DFT results

formula; symmetry; system; theory; result; experimental value
ordered In0.75Ga0.25Se; P3m1; -2% biaxial strain in the (10-10) plane; MACE-MPA-0+D3(BJ) (machine-learned potential); volume per atom 28 Å3/atom; -
anhydrous lithium hydroxide (LiOH); P4/nmm; +1% biaxial strain in the (001) plane; PBE+D3(BJ); "length of lattice vector a 3.541 Å; c 4.016 Å; ρ 1.579 g cm⁻³; mean nearest-neighbour distance 1.298 Å; min. H–1NN distance 0.970 Å; d_max from H to its first coordination shell 0.970 Å"; "unstrained LiOH (P4/nmm): density = 1.5 g/cm³ (298 K); unstrained LiOH (tetragonal, P4/nmm): a = 3.549, c = 4.334 Å (single crystal, single-crystal neutron diffraction)"
CaCu2P2; I4/mmm; -; PBEsol; volume per atom 15 Å3/atom; -
CuBiNF; P3m1; -; r2SCAN; hole conductivity effective mass (directional harmonic mean) 2.321 m₀; -